First-principles data

Sn2Ta2O7 in Cc by r2SCAN with independent particles and HSE06's gap, at 589 nm → birefringence at 589 nm, if that lies below the direct gap 0.051, refractive index at 589 nm, if that lies below the direct gap 2.55
LaMg2Si2 in P4/mmm by phonons alone in PBEsol, at 300 K → mean free path of electrons at 300 K 12.7 nm
magnesium metaphosphate (MgP2O6) in C2/c by r²SCAN → calculated least direct gap 6.70 eV
ordered GaSe0.5S0.5 in Pnma by r2SCAN+D4 → mean electron effective mass 0.49 electron masses
Na3HTe in Pm-3m by r²SCAN → net magnetic moment 0.0 μB per atom
Ca2ZnSiI in R3m by r2SCAN+rVV10 → energy above competing phases 1 meV/atom, states at Fermi level 0.27 per eV per atom
MnGeTe2 in Pm by r2SCAN+rVV10 → density 6.27 g/cm³, cohesive energy 3.41 eV/atom
CaTeBrF in P4/nmm by r2SCAN+rVV10, for the best-conducting or the mean polarisation (remark: above a zero of ε1 at 1.49 eV that is too damped to count) → energy of the lowest plasmon for the best-conducting or the mean polarisation 4.62 eV
KHf3P4 in R-3m by r²SCAN → formation energy -1.2 eV per atom
LuSBr in Pmmn by r²SCAN → density 5.41 g/cm³, energy above competing phases -18 meV/atom, cohesive energy 5.11 eV/atom [experiment: density 5.67 g/cm³ (FeOCl type, X-ray density)]
Ra2TiO4 in I4/mmm by HSE → volume 16 Å³ per atom
Hg2InSe3Br in P1 by r2SCAN+rVV10 → formation energy -0.5 eV per atom
trigonal thallium molybdate by r²SCAN → density 6.83 g/cm³, energy above competing phases 9 meV/atom, cohesive energy 4.69 eV/atom
magnesium pyrovanadate (Mg2V2O7) in C2/m by r²SCAN → highest vibration at Γ, without the longitudinal shift 932 cm⁻¹, strongest Raman line between 120 and 400 cm⁻¹ 325 cm⁻¹, scattering efficiency of the strongest Raman line between 120 and 400 cm⁻¹ 219.3 10⁻⁹ per cm and steradian, scattering efficiency of all the Raman lines between 120 and 400 cm⁻¹, longitudinal ones aside 712.8 10⁻⁹ per cm and steradian, share of the strongest Raman line between 120 and 400 cm⁻¹ in the spectrum's area 12 %
ScSiB3O8 in P21/c by r²SCAN → formation energy -2.9 eV per atom
Ag2HgBr4 in P-42m by r²SCAN → net magnetic moment 0.0 μB per atom